Sc₄Si [I4/m, no. 87]; r2SCAN; net magnetic moment: 0.00 μB/atom
O3-lithium chromium oxide; r2SCAN+U; net magnetic moment: 0.00 μB/atom